DFT results

Calculations on a single Mo vacancy at the bcc-Mo(110) surface (unreconstructed surface) with DFT (r2SCAN) (remark: not checked against measurements) yield a formation energy (against the bulk) of 1.51 eV. With DFT (r2SCAN), we obtain for an O atom (bonded to 1 In and 2 Ga; 3.10 Å from the defect) at an O vacancy (charge +2; the missing O was bonded to 1 In, 1 Ga and 1 Zn; nearest metals Zn at 2.3 Å, Zn at 2.8 Å, Ga at 3.0 Å, Ga at 3.0 Å and In at 3.2 Å) in a-InGaZnO4 (cooling rate 3 K/ps) (remark: not checked against measurements; a learned potential made the glass; without the cell's charged background, about 0.2 eV higher per unit of positive charge; with the core hole its sign may differ) an initial-state O 1s binding-energy shift (relative to its element's mean in the defect-free film) of 0.41 eV and an initial-state O 1s binding-energy shift (relative to the same atom without the defect) of 0.16 eV. Calculations on boron at an interstitial site in m-HfO2 (total spin moment of 1 μB in the 0 charge state and 0 μB in the -1 charge state) with HISS (remark: one charge is never the lowest (negative U); one vibration describes it poorly; such barriers missed their lab check, and real ones can be far lower) yield a classical capture barrier from the configuration-coordinate curves (electron capture at charge 0) of 0.03 eV and a Marcus capture barrier (electron capture at charge 0) of 0.02 eV. Calculations on the removal of one surface atom as SiF(g) on 4H-SiC(0001), with one H on each top Si atom, after replacing 3.1 H per nm² by F (0.98 nm² surface cell) with HSE06//r²SCAN+rVV10 (remark: not checked against measurements; an upper bound; on the hexagonally stacked one of this polytype's two terraces) yield a removal energy (at the easiest site found, with any ligands taken from the surface) of 9.60 eV. With RPBE, we obtain for C interstitial at the 1/2⟨111⟩ screw dislocation in cubic Fe [Im-3m, cubic] (Burgers vector b = 1/2⟨111⟩, ξ = ⟨111⟩, linear defect density of 1 per 7.4 Å) (remark: the same calculation in r2SCAN missed its lab check; functionals differ widely in iron) a binding energy to the dislocation (positive if they attract) of 0.57 eV. Calculations on the reaction Si-O + HCl → Si-Cl + H-O of one molecule with one Si-O bond in Si22C22O33H66 supercell representing low-k OSG (SiCOH) with one terminal methyl per Si (at one 1.64 Å bond picked for a low transition state, with the attacked Si bonded to O at 1.61, O at 1.64, O at 1.64 and C at 1.84 Å, and the leaving O to 2 Si at an angle of 127° to the bond, with the molecule beside it, before it reacts) with r²SCAN+rVV10 (remark: the glass is a bond-switching model) yield a distance from the attacked Si to the leaving O of 1.66 Å, a distance from the attacked Si to the molecule's Cl of 4.19 Å, a distance from the molecule's Cl to the transferred H of 1.31 Å and a distance from the leaving O to the transferred H of 1.79 Å. Calculations on near-interfacial V_O defect with one H atom added, a-HfO2 on a-In3GaZn2O8 (a-In3GaZn2O8 side of interface 1, d = 6.4 Å) with hybrid DFT (HSE06) (remark: one site in one model; one charge is only metastable; the glass itself may hold the carrier; the passivant doesn't stay bonded at the defect; a nearby site is lower; a lower state of another sort isn't counted; this method missed its lab check) yield a transition level above valence band of amorphous In3GaZn2O8 (+3/+1) of 2.58 eV. With RPBE//rev-vdW-DF2, we obtain for Si2Cl6 adsorbed on Si-terminated CoSi2(111) precovered with 2.7 Co per nm² (1.12 nm² cell) (remark: the same calculation in rev-vdW-DF2 missed its lab check on clean surfaces; it binds differently on the clean surface) a change in adsorption energy from the clean surface (positive if weaker) of 0.01 eV. Calculations on carbon at an interstitial site in wurtzite AlN [P63mc, hexagonal] (charge 0, Cs symmetry, local vibrational mode: the only one, mainly a stretch of N-C) with PBEsol at r²SCAN's lattice (remark: the ground state's spin is unsure) yield a harmonic wavenumber of 1531 cm-1. Calculations on the reaction O-ZnEt* + N2O → O-Zn(OEt)* + N2 (oxidant's insertion; following O-H* + ZnEt2 → O-ZnEt* + C2H6; the grafted Zn is bonded to one O and one OH of the surface) on hydroxylated wurtzite ZnO(0001), OH_br density = 5.6 nm⁻² (br = bridging) (1.08 nm² surface cell) with transition-state theory on ωB97M-V//r²SCAN+rVV10 (remark: not checked against measurements; a structure isn't fully relaxed; the polar slab has an unscreened field) yield a log10 of the rate of crossing the barrier in s⁻¹ (from the gas at 1 Torr, per free site, 100 °C) of -18.8, a log10 of the rate of crossing the barrier in s⁻¹ (from the gas at 1 Torr, per free site, 200 °C) of -14.1, a log10 of the rate of crossing the barrier in s⁻¹ (from the gas at 1 Torr, per free site, 300 °C) of -11.1, a log10 of the rate of crossing the barrier in s⁻¹ (from the gas at 1 Torr, per free site, 400 °C) of -8.9, a log10 of the rate constant of crossing the barrier in s⁻¹ (from the adsorbed state, 100 °C) of -13.3 and a log10 of the rate constant of crossing the barrier in s⁻¹ (from the adsorbed state, 200 °C) of -7.8. With ωB97M-V/SMD//B3LYP-D4, we obtain for the Si–N bond-breaking reaction between HF2⁻ and a cluster mimicking silicon nitride (SiF3-NHSi(OH)3) under aqueous conditions (3 additional explicit water molecules, 1 M etchant, associative mechanism) (remark: this method missed its lab check; the vibrations don't confirm a saddle) a Gibbs energy of the first transition state relative to the separated reactants (Si-F forms and H transfer, 25 °C) of 19.2 kJ/mol. Calculations on MoO2Cl2 adsorbed on a full inhibitor layer of aniline (bound by aniline → aniline*; 1.8 per nm²) on bare Pt(111) (1.67 nm² cell) with r²SCAN+rVV10 (remark: not checked against measurements) yield a molecular adsorption energy (negative if bound) of -1.49 eV. With r²SCAN+rVV10, we obtain for O-deficient antipolar orthorhombic (Pbca) Hf0.5Zr0.5O2 with 1.56% of the O sites vacant, uncompensated (zero pressure, one Hf16Zr16O63 SQS) (remark: not checked against measurements) an energy relative to the polar Pca21 phase of -18.2 meV per formula unit. Calculations on the In vacancy in cubic InAs [F-43m, cubic] (charge state -3, free-carrier scattering neglected, defect concentration 1 × 10²⁰ cm⁻³) with r²SCAN + T-matrix and Boltzmann transport (remark: this method missed its lab check on dopants that give free carriers; the defect's scattering is probably a little low; the host's gap nearly or wholly closes in this functional; a lower structure may have been missed; this charge state may not be the stable one) yield a lattice thermal conductivity at 300 K (free paths limited by boundaries to 20 nm) of 2.09 W/(m K), a lattice thermal conductivity at 300 K (free paths limited by boundaries to 100 nm) of 3.41 W/(m K) and a lattice thermal conductivity at 300 K (free paths limited by boundaries to 1000 nm) of 5.54 W/(m K). With rev-vdW-DF2//r²SCAN+rVV10, we obtain for the etch step (*Si)2(*SiH)SiF + HF(g) + NH3(g) → (*Si)2SiF2 + *SiH2 + NH3(g) (HF breaking the Si-Si dimer bond, with NH3 as the proton's relay) on (2×1)-reconstructed Si(100) carrying one H on every dimer atom (1.18 nm² surface cell) (remark: r2SCAN+rVV10 missed its lab check on barriers; a higher saddle may lie on the way; the saddle covers only a later part of the step; the saddle covers only part of the step) a reverse barrier (from the adsorbed products) of 1.15 eV. Calculations on the gas-phase reaction CoCp(C4H6) → Co(C4H6) + Cp (C4H6: butadiene) with a collision-limit estimate on ωB97M-V//PBE0-D3(BJ) (remark: not checked against measurements; unsure, as CCSD(T) disagrees; a ground state's spin is unsure) yield a log10 of an upper bound on the high-pressure rate constant in s⁻¹ (200 °C) of -20.9, a log10 of an upper bound on the high-pressure rate constant in s⁻¹ (300 °C) of -13.5 and a log10 of an upper bound on the high-pressure rate constant in s⁻¹ (400 °C) of -8.4. Calculations on perovskite SrSnO3 ((001) film at -2% biaxial strain, space group P21/m) with DFT (LDA) (remark: not checked against measurements) yield a strain energy relative to the stress-free cell of 47.3 meV per formula unit and a mean in-plane stress (positive if tensile) of -6.0 GPa. Calculations on the rupture of the Si–N bond of SiF3-N(SiH3)2 (a molecular model of silicon nitride) by the OH⁻ anion together with the N(CH3)4⁺ cation in water (extra explicit H2O: 3, etchant: 1 mol/L, preassociated, mechanism: associative) with ωB97M-V/SMD//B3LYP-D4 (remark: this method missed its lab check; ωB97M-V's Si-N barriers are far below those from measured etch rates) yield a gas-phase electronic part of the Gibbs energy barrier at 25 °C of 51.9 kJ/mol, a continuum solvation part of the Gibbs energy barrier at 25 °C of 42.7 kJ/mol, a zero-point part of the Gibbs energy barrier at 25 °C of -11.4 kJ/mol, a thermal enthalpy part of the Gibbs energy barrier at 25 °C of -2.8 kJ/mol and an entropic (-TΔS) part of the Gibbs energy barrier at 25 °C of 5.7 kJ/mol. Calculations on the gas-phase dissociation HfEt → Hf + C2H5 with B2GP-PLYP-D3(BJ)//ωB97X-D3(BJ) (remark: not checked against measurements; an atom's spin-orbit lowering may be too small) yield a bond dissociation energy at 0 K of 2.73 eV. With DFT (r2SCAN), we obtain for a suspended 0.55 nm diameter [110]-oriented nanowire of cubic Ag [Fm-3m, cubic] (4 atoms per unit cell) (remark: not checked against measurements) an excess energy over the bulk crystal (0 K) of 0.836 eV/atom and an excess energy per nominal surface area (0 K) of 1.07 J/m². With harmonic transition-state theory on r²SCAN+rVV10//rev-vdW-DF2, we obtain for BHOC(CH3)(CHC(CH3)(O))* → BOC(CH3)(CHC(CH3)(O))* + H* on Rh(111) (remark: the same calculation in rev-vdW-DF2 missed its lab check on barriers; the slab's lower magnetic state isn't used) a log10 of the backward rate constant in s⁻¹ (300 °C, per site at unit coverages) of 10.1. With LC-ωPBE-D3(BJ)/SMD//B3LYP-D4, we obtain for the aqueous cleavage of the Sn-O bond of Sn(OH)3-OSn(OH)3 (a cluster model of SnO2) by HF2⁻ (1 further explicit water, etchant at 1 mol/L, a path on which the metal first binds the new group) (remark: this method missed its lab check; the metal has fewer neighbors than in many solids, so may react far more easily than its film; the metal may hold too few waters; with so few waters the separated reactants lie too high, so the etchant seems too reactive; ωB97M-V's barriers on metals are below measured ones; forms with a further bridge, which can be much lower, were left out) a Gibbs energy barrier at 25 °C (largest rise from the reactants or any minimum reached first) of 45.3 kJ/mol and a log10 of the Eyring rate per bond in s⁻¹ (25 °C, 1 mol/L of etchant) of 4.9. Calculations on diffusion of gallium-site silicon via gallium vacancies in monoclinic Ga2O3 (path: the lowest for long-range travel within one plane, charge -2) with DFT-PBEsol (remark: depends on the cell's size; a rival form or path lies close; not checked against measurements) yield a migration volume (positive if pressure raises the barrier) of 2.4 Å³, a slope of the migration barrier with tensile biaxial strain in the (001) plane of -126 meV/% and a slope of the migration barrier with tensile strain under uniaxial stress along [100] of 13 meV/%. With r²SCAN with HSE06 band edges, we obtain for an yttrium-on-barium substitution in tetragonal perovskite TiBaO3 (μi = μi(pure element) for every species) (remark: the perfect host is probably unstable at 0 K; not checked against measurements) a formation energy with Fermi level in mid gap of -1.98 eV and a most stable charge with Fermi level in mid gap of 1 e. Calculations on Ir(acac)2 adsorbed on Al/Ir-terminated IrAl(110) (acac: acetylacetonate) with rev-vdW-DF2 yield a longest C-O bond length within the adsorbate of 1.43 Å and a longest Ir-O bond length within the adsorbate of 2.34 Å. With DFT (r2SCAN), we obtain for Hf0.5Zr0.5O2 (polar orthorhombic Pca2₁) doped with Sc on 6.25% of the cation sublattice and charge-balanced by vacancies on 1.56% of O sites (biaxially strained (-3%) (001) film, one Hf15Zr15Sc2O63 special quasi-random supercell, monodomain state, direction 1 the long axis and direction 3 the polar axis, with P measured from fluorite) (remark: not checked against measurements; functionals disagree widely) a piezoelectric constant d33,f of a clamped film (along its normal) of -0.34 pm/V. Calculations on the reaction Si-O + NH3 → Si-NH2 + H-O of one molecule with one Si-O bond in Si32P4O74 model of phosphosilicate glass with one phosphorus atom per eight silicon atoms (at one 1.65 Å bond picked for a low transition state, with the attacked Si bonded to 4 O, and the leaving O to 1 P and 1 Si at an angle of 153° to the bond, with the molecule beside it, before it reacts) with r²SCAN+rVV10 (remark: the glass is a bond-switching model) yield a distance from the attacked Si to the leaving O of 1.71 Å, a distance from the attacked Si to the molecule's N of 2.03 Å, a distance from the molecule's N to the transferred H of 1.03 Å and a distance from the leaving O to the transferred H of 3.06 Å. Calculations on the reaction Ir(CH2CHCHCH2)Cp(g) + 2 HCHO(g) → Ir(s) + 9/2 C2H2(g) + 2 CO(g) + 3 H2(g) with CCSD(T) with measured sublimation enthalpies yield a reaction enthalpy at 298 K of 8.08 eV. Calculations on Hf0.5Zr0.5O2 in the antipolar Pbca structure with a cation-site Ce doping level of 12.5% (zero pressure, one Hf14Zr14Ce4O64 SQS) with HSE06 on r²SCAN+rVV10 geometries (remark: not checked against measurements) yield a highest filled level relative to the polar Pca21 phase's (aligned at the anions) of -0.11 eV and a lowest empty level relative to the polar Pca21 phase's (aligned at the anions) of 0.01 eV. Calculations on a pair made of a vacancy on the nitrogen sublattice and silicon on the nitrogen site in beta-Si3N4 (0 charge state, at the N site coordinated by 3 Si (1.73 Å) and the one coordinated by 3 Si (1.73–1.74 Å)) with DFT (r2SCAN) (remark: such values missed their lab check) yield an initial-state N 1s binding-energy shift from the perfect crystal (one atom 5.2 Å from the defect's centre) of -0.17 eV. With PBE0-D3(BJ)//ωB97X-D3(BJ), we obtain for the gas-phase dissociative ionization e⁻ + MoO2(OiPr) → MoO(OiPr) + O⁺ + 2 e⁻ (remark: not checked against measurements) a thermochemical threshold energy at 0 K of 19.99 eV. With HSE06 on r²SCAN geometries, we obtain for an O atom (bonded to 3 Zn; 2.98 Å from the defect) at an O vacancy holding one H (charge -1; as H on metal; the missing O was bonded to 4 Zn; nearest metals Zn at 1.1 Å, Zn at 1.6 Å, Zn at 2.2 Å, Zn at 3.2 Å and Zn at 3.3 Å) in amorphous phase of In-Ga-Zn-O with 1:1:4 cation stoichiometry (remark: such values missed their lab check; a learned potential made the glass; metals trap two of the electrons, and in HSE06 such forms are almost never as stable as charge +1; includes a lasting rearrangement of the glass) a quadrupole coupling C_Q of ¹⁷O of 4.57 MHz.